Formula	Space group	Method	Result
HgCr₂O₇	P3₂	r2SCAN+rVV10	electron eff. mass (ab plane) 9.9 mₑ; electron effective mass along the c axis 2.1 mₑ
In(SeO3)F	P-1	DFT (r2SCAN)	effective electron mass at 33° to the a* axis 0.70 mₑ; m_e* at 21° from [11̄1̄] 0.75 mₑ; m_e* at 5° from [110] 1.3 mₑ
Mn₂HfTe₄	C2/m	r2SCAN+rVV10	m_e* along b 0.11 mₑ; effective electron mass at 2° to the a direction 0.40 mₑ; electron effective mass along a direction 2° from the reciprocal axis c* 9.1 mₑ
GdCuO₃	Pnma	DFT (r2SCAN)	m_e* along b 0.80 mₑ; electron effective mass along [100] 2.7 mₑ; electron effective mass along the c axis 2.9 mₑ
PbFeO₄	P2/c	r2SCAN+U	m_e* at 10° from [101] 1.3 mₑ; m_e* along b 1.5 mₑ; m_e* at 16° from [101̄] 2.9 mₑ
BP3N6	P21/c	DFT (r2SCAN)	m_e* along b 1.6 mₑ; effective electron mass at 4° to the a* axis 3.3 mₑ; effective electron mass at 4° to the c direction 8.9 mₑ
NaGdW₂O₈	I4̄	DFT (r2SCAN)	electron eff. mass (ab plane) 1.7 mₑ; electron effective mass along the c axis 16 mₑ
Sr₂SmPaO₆	P2₁/c	DFT (r2SCAN)	m_e* at 13° from [101̄] 16 mₑ; m_e* at 22° from [101] 42 mₑ
Ni₂MnF₆	P3̄1m	r2SCAN+U	electron eff. mass (ab plane) 5.6 mₑ; electron effective mass along the c axis 3.4 mₑ
C₁₂H₈N₂O₄S	C2/c	r2SCAN+rVV10	electron effective mass along [101] 1.3 mₑ; effective electron mass at 25° to the a direction 14 mₑ; m_e* along b 34 mₑ
CaGa2P2	P63/mmc	DFT (r2SCAN)	electron eff. mass (ab plane) 0.26 mₑ; electron effective mass along the c axis 1.5 mₑ
C₂₀H₁₅ClN₂O	P1̄	r2SCAN+rVV10	m_e* at 3° from [101̄] 2.0 mₑ; conduction-band effective mass at 13° to the b direction 13 mₑ; m_e* at 17° from [11̄1] 41 mₑ